alpha-Al2O3 [R-3c], defect pair of carbon substituting for aluminum and an oxygen monovacancy, charge 0, spin 1/2, about C1 symmetry, nucleus: Al with 6 O at 1.81 to 2.03 Å, 2.4 Å from the atom with the most spin by HSE06 (remark: this charge is never the stable one; the isotropic part lacks core polarization) → isotropic ²⁷Al hyperfine coupling a 19.1 MHz, axial ²⁷Al hyperfine coupling b (A∥ = a + 2b) 1.19 MHz
wurtzite AlN, arsenic substituting for nitrogen, charge +1, spin 1/2, about C3v symmetry, nucleus: Al with 4 N at 1.88 to 1.90 Å, 3.61 Å from the atom with the most spin, mean of 6 alike by PBEsol on HSE06 geometries (remark: the isotropic part lacks core polarization) → isotropic ²⁷Al hyperfine coupling a -1.87 MHz, axial ²⁷Al hyperfine coupling b (A∥ = a + 2b) 0.27 MHz